Within r2SCAN, orthorhombic Ti5Ir6Zn intermetallic (Immm) is found to have a real permittivity ε′ at 633 nm of 11 and an optical dielectric constant (imaginary part, 633 nm) of 31. Within r2SCAN, orthorhombic magnesium silver zinc antimonide (Mg2Ag7ZnSb2) (Cmmm) is found to have a real permittivity ε′ at 633 nm of -8.0 and an optical dielectric constant (imaginary part, 633 nm) of 18. Within r2SCAN, BaRhGe3 (I4mm) is found to have a real permittivity ε′ at 633 nm of -5.0 and an optical dielectric constant (imaginary part, 633 nm) of 11. tetragonal Sc2PdGa8 intermetallic (P4/mmm) was studied in r2SCAN, where its real permittivity ε′ at 633 nm equals -3.1 and its optical dielectric constant (imaginary part, 633 nm) equals 32. Within r2SCAN, orthorhombic Sr2CuSn6 intermetallic (Amm2) is found to have a real permittivity ε′ at 633 nm of -3.5 and an optical dielectric constant (imaginary part, 633 nm) of 18. rhombohedral indium titanium sulfide (InTiS2) (R-3m) was studied in r2SCAN, where its real permittivity ε′ at 633 nm equals -3.6 and its optical dielectric constant (imaginary part, 633 nm) equals 11. CrMn2B4 (Immm) was studied in r2SCAN, where its real permittivity ε′ at 633 nm equals 3.9 and its optical dielectric constant (imaginary part, 633 nm) equals 23. orthorhombic titanium copper silicide (TiCuSi) (Pnma) was studied in r2SCAN, where its real permittivity ε′ at 633 nm equals 2.5 and its optical dielectric constant (imaginary part, 633 nm) equals 18. Within r2SCAN, monoclinic zirconium carbide (Zr6C5) (C2/c) is found to have a real permittivity ε′ at 633 nm of 7.9 and an optical dielectric constant (imaginary part, 633 nm) of 14. monoclinic scandium hafnium zirconium nitride (ScHf3Zr2N6) (C2/m) was studied in r2SCAN, where its real permittivity ε′ at 633 nm equals -13 and its optical dielectric constant (imaginary part, 633 nm) equals 2.8. orthorhombic CrNiRh2 intermetallic (Pmmm) was studied in r2SCAN, where its real permittivity ε′ at 633 nm equals -15 and its optical dielectric constant (imaginary part, 633 nm) equals 28. monoclinic La2RhAuGa intermetallic (P2_1/m) was studied in r2SCAN, where its real permittivity ε′ at 633 nm equals -0.49 and its optical dielectric constant (imaginary part, 633 nm) equals 17. TiCrB4 (P6/mmm) was studied in r2SCAN, where its real permittivity ε′ at 633 nm equals 1.6 and its optical dielectric constant (imaginary part, 633 nm) equals 22. Within r2SCAN, tetragonal lanthanum nickel platinum antimonide (LaNiPtSb2) (P4/nmm) is found to have a real permittivity ε′ at 633 nm of -1.4 and an optical dielectric constant (imaginary part, 633 nm) of 16. Within r2SCAN, orthorhombic Ta3Mo13 intermetallic (Amm2) is found to have a real permittivity ε′ at 633 nm of -0.95 and an optical dielectric constant (imaginary part, 633 nm) of 28. Within r2SCAN, hexagonal Ti6SiSb2 (P-62m) is found to have a real permittivity ε′ at 633 nm of -4.6 and an optical dielectric constant (imaginary part, 633 nm) of 15. Within r2SCAN, tetragonal ScRh3Al2 intermetallic (P4/mmm) is found to have a real permittivity ε′ at 633 nm of 0.66 and an optical dielectric constant (imaginary part, 633 nm) of 15. Within r2SCAN, Hf2VIr3 (R-3m) is found to have a real permittivity ε′ at 633 nm of 5.4 and an optical dielectric constant (imaginary part, 633 nm) of 31. Mn2ZnGe (P4/mmm) was studied in r2SCAN, where its real permittivity ε′ at 633 nm equals 4.7 and its optical dielectric constant (imaginary part, 633 nm) equals 19. Within r2SCAN, La2RhCuAs2O2 (P-4m2) is found to have a real permittivity ε′ at 633 nm of 7.2 and an optical dielectric constant (imaginary part, 633 nm) of 4.9. Within r2SCAN, orthorhombic La2Rh5Cu5 intermetallic (Pmmm) is found to have a real permittivity ε′ at 633 nm of -8.5 and an optical dielectric constant (imaginary part, 633 nm) of 24. tetragonal manganese nickel germanide (Mn2Ni9Ge) (P4/mmm) was studied in r2SCAN, where its real permittivity ε′ at 633 nm equals -4.3 and its optical dielectric constant (imaginary part, 633 nm) equals 29. tetragonal ordered SnSe0.8S0.2 (I4/mmm) was studied in r2SCAN+rVV10, where its real permittivity ε′ at 633 nm equals 16 and its optical dielectric constant (imaginary part, 633 nm) equals 39. Within r2SCAN, Cu3Au4Al2 (C2/m) is found to have a real permittivity ε′ at 633 nm of -14 and an optical dielectric constant (imaginary part, 633 nm) of 11. Within r2SCAN, Pt2TiIn (Pmmn) is found to have a real permittivity ε′ at 633 nm of 3.6 and an optical dielectric constant (imaginary part, 633 nm) of 19. Zn7GaAl4 (P-3m1) was studied in r2SCAN, where its real permittivity ε′ at 633 nm equals -35 and its optical dielectric constant (imaginary part, 633 nm) equals 28. trigonal YZr3C2S2 (P3m1) was studied in r2SCAN, where its real permittivity ε′ at 633 nm equals 3.8 and its optical dielectric constant (imaginary part, 633 nm) equals 8.2. Within r2SCAN, monoclinic Ti4IrZn intermetallic (C2/m) is found to have a real permittivity ε′ at 633 nm of 0.50 and an optical dielectric constant (imaginary part, 633 nm) of 30. Within r2SCAN, orthorhombic scandium zirconium nitride (Sc4ZrN5) (Immm) is found to have a real permittivity ε′ at 633 nm of 3.0 and an optical dielectric constant (imaginary part, 633 nm) of 0.49. tetragonal scandium zirconium bismuth antimonide (Sc2Zr2BiSb) (I4mm) was studied in r2SCAN, where its real permittivity ε′ at 633 nm equals 0.79 and its optical dielectric constant (imaginary part, 633 nm) equals 14. Within r2SCAN, hexagonal Hf3Zr3RhBi2 intermetallic (P-62m) is found to have a real permittivity ε′ at 633 nm of 1.3 and an optical dielectric constant (imaginary part, 633 nm) of 21. Within r2SCAN, Ag9Zn2In (P4/mmm) is found to have a real permittivity ε′ at 633 nm of -19 and an optical dielectric constant (imaginary part, 633 nm) of 8.6.